DFT results

With GGA-PBEsol, we obtain for full-Heusler TiMn2Ge(110) surface (Fm-3m) (6.1 Å film) (remark: doubtful) a density of electronic states g(E) within roughly 0.2 eV on either side of the Fermi level of 0.838 states/eV per atom, a DOS spin polarization near E_F of -41.91 % and a highest spin magnetic moment among all atomic sites of 2.229 Bohr magnetons. With BLYP, we obtain for Ba2N2F (C2/c) a density of electronic states g(E) within roughly 0.2 eV on either side of the Fermi level of 0.387 states/eV per atom. Calculations on MnGaGe(100) surface (I4/mmm) (7.8 Å film) with HSE yield a density of electronic states g(E) within roughly 0.2 eV on either side of the Fermi level of 0.315 states/eV per atom and a highest spin magnetic moment among all atomic sites of 4.289 Bohr magnetons. Calculations on PtAg(10-11) surface (P-3m1) (9.3 Å film) with N12 yield a density of electronic states g(E) within roughly 0.2 eV on either side of the Fermi level of 0.839 states/eV per atom. Calculations on a (10-10) film of SnAs (about 10 Å thick, with Au for the outermost As) with TASK (remark: doubtful) yield a density of electronic states g(E) within roughly 0.2 eV on either side of the Fermi level of 0.221 states/eV per atom. Calculations on the (001) surface of Cu2Al (I41/amd) (16.7 Å film) with GGA-PBEsol yield a density of electronic states g(E) within roughly 0.2 eV on either side of the Fermi level of 0.279 states/eV per atom. Calculations on Hf2AlN(11-20) surface (R-3m) (7.9 Å film) with r²SCAN yield a density of electronic states g(E) within roughly 0.2 eV on either side of the Fermi level of 0.477 states/eV per atom. With GGA-PBEsol, we obtain for the (101) surface of Hf4SiP (P4/mcc) (8.1 Å film) a density of electronic states g(E) within roughly 0.2 eV on either side of the Fermi level of 0.700 states/eV per atom.